Calculated properties

With HSE06, we obtain for the point defect Al_Ga in GaNi6W in P4/mmm (1 of 4 replaced) a density of electronic states g(E) within roughly 0.4 eV on either side of the Fermi level of 0.525 states/eV per atom. With rVV10, we obtain for the point defect Pt_Pb in O2Pb in Pnma (1 of 8 replaced) (remark: doubtful: the average over energy may be far from the value at the Fermi level itself, and can even change the other way) a density of electronic states g(E) within roughly 0.4 eV on either side of the Fermi level of 0.281 states/eV per atom. With PBEsol, we obtain for the neutral point defect Ni_Co in CoNi5Si6 in Pmm2 (48 atoms/cell) a density of electronic states g(E) within roughly 0.4 eV on either side of the Fermi level of 0.267 states/eV per atom. With PBEsol, we obtain for AlCo8Nb2Ti in Fmm2 (remark: doubtful: the average over energy may be far from the value at the Fermi level itself, and can even change the other way) a density of electronic states g(E) within roughly 0.4 eV on either side of the Fermi level of 0.909 states/eV per atom. Calculations on the point defect P_Se (site 4 of 4) in ordered PtS0.25SeTe0.75 in P1 (1 of 8 replaced) with r2SCAN+rVV10 (remark: doubtful: the average over energy may be far from the value at the Fermi level itself, and can even change the other way) yield a density of electronic states g(E) within roughly 0.4 eV on either side of the Fermi level of 0.282 states/eV per atom. With HSE06, we obtain for Zr5ScNbRh5 in P1 (close pair) a density of electronic states g(E) within roughly 0.4 eV on either side of the Fermi level of 0.490 states/eV per atom. With PBEsol, we obtain for the neutral point defect V_Ba (8-fold site) in Ba2O5Ti2 in P4/mmm (36 atoms/cell) a density of electronic states g(E) within roughly 0.4 eV on either side of the Fermi level of 0.383 states/eV per atom. With r2SCAN+SOC, we obtain for the neutral point defect Sb_P in C2PSbSc4 in P-6m2 (32 atoms/cell) a density of electronic states g(E) within roughly 0.4 eV on either side of the Fermi level of 0.235 states/eV per atom. With HSEsol, we obtain for the point defect Cd_Zn in Al6FeZn2 in P31m (1 of 12 replaced) a density of electronic states g(E) within roughly 0.4 eV on either side of the Fermi level of 0.298 states/eV per atom. With r2SCAN+SOC, we obtain for the neutral point defect H_i in C3Hf5N3Zr in P3m1 (36 atoms/cell) a density of electronic states g(E) within roughly 0.4 eV on either side of the Fermi level of 0.206 states/eV per atom. Calculations on Au substituting for Co in Ti2Mn2IrCoGe2 in P-4m2 (1 in 4) with PBEsol yield a density of electronic states g(E) within roughly 0.4 eV on either side of the Fermi level of 0.430 states/eV per atom, a spin polarization near EF of 17.86 %, a total magnetization of the cell of 1.933 Bohr magnetons and a maximum site-projected spin moment of 0.478 Bohr magnetons. With r2SCAN, we obtain for the point defect Ga_Co in CoGeMnRh in F-43m (25% Ga doping) a density of electronic states g(E) within roughly 0.4 eV on either side of the Fermi level of 0.298 states/eV per atom, a spin polarization near EF of 38.89 %, a total magnetization of the cell of 20.33 Bohr magnetons and a maximum site-projected spin moment of 3.711 Bohr magnetons. Calculations on Sn substituting for In (site 2 of 2) in La9In3O2 in P-3m1 (1 in 6) with r2SCAN yield a density of electronic states g(E) within roughly 0.4 eV on either side of the Fermi level of 0.907 states/eV per atom. Calculations on the point defect Ag_Cu (site 2 of 4) in Cu8GaY3 in Cm (1 of 24 replaced) with BEEF-vdW yield a density of electronic states g(E) within roughly 0.4 eV on either side of the Fermi level of 0.556 states/eV per atom. Calculations on Pt3Ag5 in R-3m with PBEsol yield a density of electronic states g(E) within roughly 0.4 eV on either side of the Fermi level of 0.432 states/eV per atom. With PBEsol, we obtain for the point defect Pt_Ir in FeIr3 in Pm-3m (4.17% Pt doping) (remark: doubtful) a density of electronic states g(E) within roughly 0.4 eV on either side of the Fermi level of 1.092 states/eV per atom, a spin polarization near EF of -0.82 %, a total magnetization of the cell of 0.381 Bohr magnetons and a maximum site-projected spin moment of 2.419 Bohr magnetons.